| Compound | Space group | System | Method | Remark | Result |
|---|---|---|---|---|---|
| K3Mg2F7 | I4/mmm, tetragonal | - | DFT-PBEsol | - | mean electron effective mass 0.56 electron masses |
| Li3CuCl4 | R3m, rhombohedral | - | WC | - | bulk modulus 33 GPa |
| SnSi4O9 | C2 | - | HISS | doubtful | mean electron effective mass 1.30 electron masses |
| InGa3BP5 | R3m, rhombohedral | biaxially strained by -2.25% in the (11-20) plane | DFT-r2SCAN | - | volume 19 Å³ per atom |